Calculated properties

compound	symmetry	method	result
Ba5LaSe6	C2/m	r2SCAN+rVV10	bulk modulus 46 GPa
TlCaSBr	R3m	HSE06 hybrid DFT	calculated band gap 3.1 eV
hexagonal Ti4ZnAlN2	#187	r2SCAN meta-GGA	spectral reflectance R(λ) at 450 nm 51 %; spectral reflectance R(λ) at 550 nm 48 %; spectral reflectance R(λ) at 633 nm 49 %; spectral reflectance R(λ) at 650 nm 48 %
tetragonal MgInAlTe4	#82	r2SCAN+rVV10	band gap pressure coefficient -75.7 meV/GPa; calculated change in band gap per unit volumetric strain 2.27 eV; B 29.9 GPa
hexagonal Ta3VB8	#191	r2SCAN meta-GGA	rigidity modulus 216 GPa; E 520 GPa; Poisson's ratio ν 0.20; calculated density 10.7 g/cm³; B 286 GPa; Ranganathan–Ostoja-Starzewski anisotropy index 0.31
Pd5Zn2Al	Pbam	r2SCAN meta-GGA	L* value 83; CIE a* 1; CIELAB yellow-blue coordinate b* 4; CIELAB chroma C* 4
orthorhombic K5SbO4F2	#38	r2SCAN meta-GGA	electron effective mass along [010] 0.58 mₑ; m_e*[001] 0.62 mₑ; electron m* (∥ a) 0.70 mₑ
tetragonal La2CuGa10	#139	r2SCAN meta-GGA	V_zz(La) 2.21 ×10²¹ V/m²; η of the EFG at La 0.00; absolute value of the nuclear quadrupole coupling constant of lanthanum 11.0 MHz; highest NQR transition frequency for La 2.35 MHz; V_zz(Cu) 0.49 ×10²¹ V/m²; η of the EFG at Cu 0.00
orthorhombic TaPdP2	#62	r2SCAN meta-GGA	formation energy -0.7 eV/atom
triclinic CaNbO3	#2	r2SCAN shifted to the HSE06 gap	principal index of refraction at λ = 589 nm with vibration direction 34° from c 2.13; n(589 nm) at 54° from the a axis 2.38; index of refraction at 589 nm along a principal axis tilted 26° from b 3.41
monoclinic C6H5ClN2O	#14	r2SCAN + spin-orbit coupling	energy separation of the spin-split valence bands 0.00 meV; linear-in-k valence-band spin-splitting parameter 0.00 eV Å; energy separation of the spin-split conduction bands 0.00 meV; conduction-band spin-splitting constant α 0.00 eV Å
trigonal SrBiTaO6	#163	r2SCAN meta-GGA	bulk modulus 90 GPa
La2AgAu4Si3	P-4m2	r2SCAN meta-GGA	formation energy -0.6 eV/atom
orthorhombic CoNbTe2	#64	r2SCAN+rVV10	absolute value of the nuclear quadrupole coupling constant of niobium 66.5 MHz; highest NQR transition frequency for Nb 11.0 MHz
beta-HfMo2O8	C2/c	r2SCAN meta-GGA	electron effective mass 2.00 mₑ
rhombohedral SrNi2Sn	#166	r2SCAN meta-GGA	imaginary part of the interband dielectric function at 3 eV 6.4; imaginary part of the interband dielectric function at 5 eV 4.1